Calculated properties

1. RbO3Cl (R3m, rhombohedral): DFT (PBE) lattice constant a 6.062 Å, lattice constant c 9.345 Å, density 2.830 g/cm³, mean distance to the nearest neighbour 1.827 Å, shortest distance between two atoms 1.519 Å; vs expt.: a = 6.092, c = 8.129 Å (KBrO3 type), density 3.19 g/cm³ (given as specific gravity)
2. WC (P63/mmc, hexagonal), (10-10) face, 7.6 Å thick film: DFT (PBEsol) (remark: doubtful: it includes the strain energy of another functional's geometry) surface energy 2.94 J/m2; vs expt.: WC (P-6m2): mean surface energy 2.8 J/m²
3. MnSb2F12 (P-1, triclinic): rVV10 mean electron effective mass 0.74 m_e
4. ordered W0.5Mo0.5Si2 (P21/m, monoclinic), (010) face, 6.8 Å thick film: DFT (PBEsol) work function 4.34 eV
5. NbS2 (P42/mnm), (001) surface, 4.9 Å film: DFT (PBEsol) mean distance to the nearest neighbour 2.362 Å, distance between the film's outermost nuclei 3.356 Å, shortest distance between two atoms 2.286 Å
6. Ru (Fm-3m, cubic), (001) face, 9.4 Å thick film: DFT-LDA work function 4.95 eV; vs expt.: Ru (P63/mmc): work function 5.52 eV ((001) face)
7. Hf4S3Se5 (Cm), sheet, 1 layer: PBE+D3(BJ) ionization energy 5.65 eV
8. TiHfCN (R3m, rhombohedral), (11-20) face, 6.3 Å thick film: r2SCAN+SOC (remark: doubtful) density of states within about 0.2 eV of the Fermi level 0.370 states/eV per atom
9. Sc2Te3 (R-3m, rhombohedral): r2SCAN meta-GGA computed smallest direct gap 1.265 eV
10. W5S6Se4 (Cm), sheet, 2 layers: r2SCAN meta-GGA (remark: doubtful) electron affinity 3.83 eV
11. Sn2PbSi5 (Cm): DFT (PBE) lattice constant a 8.306 Å, lattice constant b 8.425 Å, lattice constant c 6.013 Å
12. FeSb2 (Pnnm, orthorhombic), (001) face, 7.8 Å thick film: WC (remark: doubtful: it includes the strain energy of another functional's geometry) surface energy 1.30 J/m2
13. Au2Ag (P-3m1, trigonal): PET-MAD-S 1.6 (machine-learned potential) formation energy -0.03 eV/atom
14. B2 TiRu (Pm-3m): r2SCAN meta-GGA density of states within about 0.4 eV of the Fermi level 0.239 states/eV per atom
15. NaInS2 (R-3m, rhombohedral), (11-20) face, 7.6 Å thick film: DFT (PBEsol) surface energy 0.48 J/m2
16. rock-salt ScN (Fm-3m), (001) surface, 6.8 Å film: DFT-LDA surface energy 1.52 J/m2
17. Rh3Co2Ni (R32, rhombohedral): SevenNet-0 (machine-learned potential) formation energy 0.08 eV/atom
18. NbMoAs4 (C2/m), (100) surface, 16.8 Å film: r2SCAN+rVV10 (remark: doubtful: it includes the strain energy of another functional's geometry) surface energy 0.44 J/m2
19. ordered InP0.4As0.6 (Cm, monoclinic), Si_P center (site 2 of 2), on 1 of 6 sublattice sites: DFT (PBE) computed gap between filled and empty levels 0.000 eV
20. Be4CuCd (F-43m, cubic), V_Cu^{0} center, 24-atom cell, chemical potentials of the pure elements: PBE+D3(BJ) formation energy 1.24 eV
21. WGeSi (C2/m, monoclinic): PET-OMAD-S (machine-learned potential) lowest optical phonon at the zone centre (negative if imaginary) 122.5 cm⁻¹
22. InTe (C2/m, monoclinic), (110) face, 8.3 Å thick film: DFT (PBEsol) electron affinity 4.78 eV
23. LiMg2Pt (Fm-3m, cubic), V_Mg^{0} center, supercell size: 32 atoms: r2SCAN meta-GGA density of states within about 0.4 eV of the Fermi level 0.332 states/eV per atom
24. Th3Tl5 (Cmcm), Au substituting for Tl (site 2 of 3), 1 in 20: r2SCAN meta-GGA lattice constant a 10.33 Å, lattice constant b 8.356 Å, lattice constant c 10.48 Å, mean distance from the doped site to its 10 nearest neighbours 3.252 Å, change in volume per atom -0.815 %